{"formula": "MnPd7 intermetallic", "sg": "Fm-3m", "xc": "GGA-PBEsol", "remark": "not the ground state", "Voigt–Reuss–Hill shear modulus [GPa]": 62.01, "polycrystalline Young's modulus (Hill) [GPa]": 167.9, "c11 [GPa]": 239.0, "c12 [GPa]": 168.7, "c44 [GPa]": 90.61, "ν (Hill average)": 0.354}
{"formula": "zirconium diselenide (ZrSe2)", "sg": "R-3m", "case": "P = 4 GPa", "xc": "r²SCAN+D3(BJ)", "relative volume variation [%]": -8.879}
{"formula": "ordered Ta0.5Nb0.5Co3", "sg": "P4/mmm", "xc": "MACE-MPA-0 (machine-learned potential)", "c44 [GPa]": 147.1, "ν (Hill average)": 0.294, "longitudinal sound velocity vl (polycrystalline) [km s⁻¹]": 6.033, "polycrystalline shear wave velocity [km s⁻¹]": 3.260, "θD from the mean sound velocity [K]": 470.8}
{"formula": "LiFeF4 (lithium iron fluoride)", "sg": "Cmmm", "xc": "WC", "remark": "doubtful: it includes the strain energy of another functional's geometry", "ΔEf [eV atom⁻¹]": -2.36}